First-principles data

[ωB97M-V/C-PCM//B3LYP-D4] Ti–N bond scission in Ti(OH)₃-NHTi(OH)₃ (oxidized Ti nitride surface cluster) by aqueous H₂O₂ with retention of the O–O bond, plus 3 explicit H2O, etchant conc. 1 M, route beginning with attachment of the incoming group to the metal (remark: this method missed its lab check; the change with temperature is unreliable; the metal has fewer neighbors than in many solids, so may react far more easily than its film; the metal may hold too few waters; ωB97M-V's barriers on metals are below measured ones; forms with a further bridge, which can be much lower, were left out): log₁₀(k_TST/s⁻¹) per bond (80 °C, [etchant] = 1 M) = 4.5
[PBE0-D3(BJ)/SMD//B3LYP-D4] the aqueous cleavage of the Si-O bond of Si(SiH3)3-OH (a cluster model of silicon) by H3PO4, 3 further explicit waters, etchant at 1 mol/L, direct path with no adduct (remark: this method missed its lab check): ΔG‡(25 °C, largest rise from reactants or any earlier minimum) = 59.8 kJ/mol, log₁₀(k_TST/s⁻¹) per bond (25 °C, [etchant] = 1 M) = 2.3
[transition-state theory on optB88-vdW//r²SCAN+rVV10 (no better than guessing on published processes)] bare C54-TiSi2(001) versus amorphous HfO2 with 6.7 OH per nm², initial uptake of tetrakis(dimethylamido)hafnium after the inhibitor trimethoxy(propyl)silane (100 Pa; a layer with a one-molecule gap in each cell wherever it stays), precursor at 10 Pa (remark: r2SCAN+rVV10 missed its lab check on sticking probabilities; first steps on ideal surfaces, not a film's selectivity; one patch of a glass that a learned potential made; the limits are for a further step that takes 1 s or no time; the slab has a lower form; this approach missed its lab check on selectivity; uptake on TiSi2(001) is rough): lower limit of lg(r_TiSi₂(001)/r_HfO₂) at 150 °C = 2.5, upper bound on log10(r_TiSi₂(001)/r_HfO₂) at 150 °C = 7.7
[r²SCAN+rVV10] Co(0001) carrying one adatom, reaction Co(tfac)* → Co(tfac)(g) (tfac = trifluoroacetylacetonate) at the added Co atom (originally bonded to 3 Co), 1.31 nm² surface cell (remark: not checked against measurements): desorption energy (E_des) of the etch product = 3.92 eV
[r²SCAN (VASP)] Ge in P63/mmc, S on Ge's site at the I3 (T2) stacking fault on (0001), charge 0 (remark: not checked against measurements; a lower structure may be missing): E_seg at the site nearest the fault plane, negative for binding = 0.015 eV, change in fault energy per 1% of sites, estimated for a dilute random solid solution = 3.2 mJ/m²
[r²SCAN on HSE06 geometries] 4H-SiC in P63mc, interstitial C next to interstitial F, 4H polytype, charge -2, spin 1/2, about Cs symmetry, nucleus: C with 1 C at 1.45 Å and 3 Si at 1.80 to 1.93 Å, part of the defect and with the most spin, mean of 2 alike (remark: in a test radical the isotropic part was over 25% off the all-electron value): ¹³C isotropic hyperfine parameter a_iso = 42.2 MHz, dipolar ¹³C hyperfine coupling constant T (A∥ = a_iso + 2T) = 29.0 MHz
[harmonic transition-state theory on r²SCAN+rVV10//rev-vdW-DF2] Ir(CH₂CHCH₂)₂(CH₂CCH₂)* → Ir(CH₂CHCH₂)₂* + CH₂CCH₂* over the Si-terminated (011) facet of IrSi (b < a < c) (remark: the same calculation in rev-vdW-DF2 missed its lab check on barriers; the barrier may be far too high, as the path may not begin at the reactant's lowest pose; no saddle was found on the path): log10(k_f/s⁻¹) at 200 °C = 5.5, log10(k_f/s⁻¹) at 300 °C = 7.1, log10(k_f/s⁻¹) at 400 °C = 8.3, log10 of the reverse reaction rate per site in s⁻¹ at unit coverages and 300 °C = 6.0
[B2GP-PLYP-D3(BJ)//ωB97X-D3(BJ)] dissociative ionization of gaseous OsS₂ into OsS + S⁺ + 2 e⁻ by electron impact (remark: not checked against measurements): 0 K thermochemical limit for the reaction = 15.43 eV